DFT results

TiAg2Al in Fm-3m was studied in HSE06, where its theoretical band gap E_g equals 0.0 eV.